{"formula": "Co_4 cluster on an h-BN monolayer", "case": "lowest-energy 3D or upright configuration", "xc": "r2SCAN+rVV10", "shortest Co-Co distance within the cluster [Å]": 2.23, "shortest distance to a surface N atom [Å]": 2.05, "net Bader charge on the cluster [e]": 0.25, "net Hirshfeld spin moment on the cluster [μB]": 8.1, "adhesion energy against the free cluster frozen in this shape (positive if bound) [eV]": 1.43}